First-principles data

DFT-PBEsol gives MgNdCo2P2 [P-3m1] a cell volume per atom of 14.6 Å^3/atom.
PBEsol+D3(BJ) gives B5PAsSb3 [R3m, No. 160] a calculated electronic band gap of 0.53 eV.
r2SCAN+SOC gives Ga6P2AsSb3 [P3m1, No. 156] (+2.4% uniaxial strain parallel to [0001]) a calculated electronic band gap of 0.00 eV.
Stillinger-Weber (force field) predicts that Zn7CdSe2Te6 [Pmm2, No. 25] ((010) in-plane biaxial strain of +0.8%) has an energy difference ΔE with respect to the unstrained lattice of 1.020 meV/atom and a ⟨σ_∥⟩ (tension positive) of 0.736 GPa.
hybrid DFT (HSE06) predicts that L12 Pd3Fe ((110) in-plane biaxial strain of +4.5%) has a wavenumber of the lowest-lying optical phonon at the Brillouin zone centre (negative if imaginary) of 82.21 1/cm.
DFT-PBEsol predicts that MoPAs [Cmc21] (-0.75% biaxial strain in the (001) plane) (remark: without LO-TO splitting) has a highest-frequency Γ mode without LO–TO splitting of 446 1/cm.
DFT-PBEsol gives In3AuSr2 [Cm, No. 8] a wavenumber of the lowest-lying optical phonon at the Brillouin zone centre (negative if imaginary) of 57.17 1/cm, an electron-phonon coupling parameter of 0.366 and an electronic mean free path ℓ at room temperature of 6.370 nm.
DFT (r2SCAN) gives InSr2NaI5Br [P1, No. 1] a formation enthalpy of -1.75 eV per atom.
BEEF-vdW gives Bi2Ga2Fr2O [C2/m, No. 12] (remark: without LO-TO splitting) a highest-frequency Γ mode without LO–TO splitting of 536 1/cm.
EAM (force field) gives Mo5W2Zr [I4/mmm, No. 139] a cell volume per atom of 16.3 Å^3/atom.
r2SCAN+D3(BJ)-ATM predicts that Sr2HfO4 [Pbam] (+1.5% biaxial strain in the (001) plane) has a calculated electronic band gap of 3.98 eV.
optB88-vdW predicts that Mg3RuNi2In3 [P-62m] has a cell volume per atom of 17.6 Å^3/atom.